According to a mean-field microkinetic model on RPBE//rev-vdW-DF2 (worse than guessing on published processes), the Pt(acac)2–O$_2$–NH$_3$ thermal ALD process for Pt on Pt(111) (doses: 10 Pa for 2 s then 100 Pa for 10 s then 100 Pa for 10 s, with 5 s purges, acac: acetylacetonate) (remark: this model missed its lab check; the model has no sink for the precursor's carbon, so any that stays limits growth; etching; that may be false, as this functional puts deposition too far uphill; etching may be this functional's error) has a net Pt loading per cycle at T = 400 °C of -0.20 atoms/nm².
At the r2SCAN+rVV10 level, the reaction O-H* + O-Sn(NMe2)3* → (O)2Sn(NMe2)2* + HNMe2 (later ligand exchange; following O-H* + Sn(NMe2)4 → O-Sn(NMe2)3* + HNMe2; the grafted Sn is bonded to two O and one OH of the surface) on hydroxylated m-HfO$_2$(001) slab carrying 7.6 bridging OH groups per square nanometre (computational cell spanning 1.06 nm^2) shows a calculated thin-slab band gap with surface states for the starting surface of 2.61 eV, a calculated electronic gap of the thin slab model with its surface states in the TS structure of 2.89 eV and a calculated E$_{LUMO}$ − E$_{HOMO}$ of the thin slab after the step (surface states counted, any volatile product removed) of 3.37 eV.
At the HSE06 level, O_i point defect near the interface of a-HfO$_2$ on a-In$_2$O$_3$ (within the a-In$_2$O$_3$ film, 1.0 Å away from interface no. 1, (1 Hf, 2 In)-coordinated at net charge +2, (2 Hf, 2 In)-coordinated at net charge -2) (remark: one site in one model; the glass itself may hold the carrier; the defect moves or rebonds away from this site; not converged with the cell's size; its depth differs with its charge; this method missed its lab check) shows a (0/-2) charge transition level above the a-In$_2$O$_3$ VBM of 1.72 eV, a (0/-2) charge transition level below the CBM of amorphous In$_2$O$_3$ of 0.31 eV, a (0/-2) charge transition level above the a-HfO$_2$ VBM of 2.00 eV and a (0/-2) charge transition level below the CBM of amorphous HfO$_2$ of 3.55 eV.
At the DD-RSH-CAM + a hydrogenic model with r2SCAN's band mass level, a Be substitutional on Bi in BiSbTe$_3$ (No. 10) (atomically ordered alloy) (remark: an unsure finite-size correction; spin-orbit coupling matters here, and is left out; this method missed its lab check) shows a (1-/0) defect level above the top of the valence band of 0.00 eV and a (1-/0) defect level below the bottom of the conduction band of 0.47 eV.
According to HSE06, an Ir substitutional on Zn in ordered Mg$_{0.5}$Zn$_{0.5}$Se (No. 115) (atomically ordered alloy) has an Ir–Se nearest-neighbour bond length for charge +2 of 2.36 Å, a magnitude of the Ir displacement from its lattice site for defect charge +2 of 0.13 Å, an Ir–Se nearest-neighbour bond length for charge +1 of 2.43 Å, a magnitude of the Ir displacement from its lattice site for defect charge +1 of 0.02 Å, an Ir–Se nearest-neighbour bond length for charge 0 of 2.48 Å and a magnitude of the Ir displacement from its lattice site for defect charge 0 of 0.00 Å.
At the transition-state theory on r2SCAN+rVV10 level, the etch step CHF3(g) → CHF (on 4 Nb) + 2 F (each on 3 Nb) (CHF3 breaking its C-F bond) on Nb (110) surface, no adsorbates (in-plane supercell area: 1.23 nm2) (remark: not checked against measurements) shows a log10 of the pseudo-first-order rate constant in s⁻¹ per free site, from the gas at 1 Torr and 25 °C of -3.9, a log10 of the pseudo-first-order rate constant in s⁻¹ per free site, from the gas at 1 Torr and 250 °C of -1.0, a log10 of the pseudo-first-order rate constant in s⁻¹ per free site, from the gas at 1 Torr and 600 °C of 0.8, a log10 k$_{ads}$→TS (s⁻¹) at 25 °C, adsorbed state as reactant of 3.2 and a log10 k$_{ads}$→TS (s⁻¹) at 250 °C, adsorbed state as reactant of 7.2.
According to PBEsol, the band of the N-H stretch of NH bonded to two Si (2 modes per cell) at the reacting site after the step N-H* + HfCl4 → N-HfCl3* + HCl on (10$\bar{1}$0) surface of β-Si$_3$N$_4$ bearing 4.5 NH$_2$ and 4.5 NH per square nanometer (slab model with a cell area of 1.3 nm²) (remark: not checked against measurements; the product may have lower forms) has an infrared band strength per cell for out-of-plane polarisation of 8.3 km/mol.
At the r2SCAN level, F_i at the C-terminated core of the 90° Shockley partial of a basal-plane dislocation in silicon carbide (SiC) (No. 186) (4H polytype, Burgers vector 1/3⟨1-100⟩, line along ⟨11-20⟩, glide plane (0001), core structure: glide set, with the double-period reconstruction, one defect per 12.3 Å of line) shows a F nearest-neighbour distance at the dislocation core (q = 0) of 1.61 Å, a Löwdin atomic charge of F at the dislocation core (defect charge state 0) of -0.44 e, a Hirshfeld moment on the F atom at the dislocation core (q = 0) of 0.05 μB, a distance r from the core center, most stable site, charge state 0 of 0.7 Å and a percentage excess in Voronoi volume, in the pristine core, at its preferred site in charge state 0 of 0.9 %.
According to RPBE//r2SCAN+rVV10, the reaction H2O(g) → O(surface) + H2(g) on initially bare Ir(100), after adsorbing 3.4 O per nm² (1.18 nm² cell) (remark: r2SCAN+rVV10 missed its lab check) has an average reaction energy from zero to this coverage of 0.68 eV.
At the r2SCAN+rVV10 level, 2H-phase MoSe$_2$ (P63/mmc) with 2.08% Br-for-Se substitution (dopant concentration 6.7×10²⁰ cm⁻³) (bulk, supercell model with neutral dopants, fixed undoped r2SCAN+rVV10 lattice, Wyckoff site symmetry 3m) (remark: not checked against measurements) shows an average bond length around Br of 2.622 Å, an off-site displacement of the bromine atom of 0.10 Å and a ⟨d$_{NN}$⟩ of the replaced atom in the pure host of 2.530 Å.
At the optB88-vdW//rev-vdW-DF2 level, Hf(N(CH$_3$)$_2$)4(gas) + 4 SiH$_2$I$_2$(gas) → HfSi$_2$(solid) + 2 SiI$_4$(gas) + 4 CH$_3$NCH$_2$(gas) + 6 H$_2$(gas) (remark: this method missed its lab check, putting depositions too far uphill) shows a reaction energy without zero-point or thermal corrections of 5.00 eV, a Δ$_r$G at 200 °C, p$_i$ = 1 bar for every gas of 0.30 eV, a Δ$_r$G at 300 °C, p$_i$ = 1 bar for every gas of -0.52 eV and a Δ$_r$G at 400 °C, p$_i$ = 1 bar for every gas of -1.35 eV.
According to r2SCAN+rVV10//rev-vdW-DF2, dissociation of adsorbed CuCl into Cu and Cl on the Al-terminated (001) surface of θ-CuAl$_2$ at a C$_2$H$_5$ precoverage of 6.2 nm⁻² (periodic surface cell of 1.46 square nanometres) (remark: the same calculation in rev-vdW-DF2 missed its lab check on clean surfaces' barriers; the surface itself rearranges; the layer has a lower arrangement that the search missed) has a transition-state energy relative to the adsorbed reactant of 0.54 eV.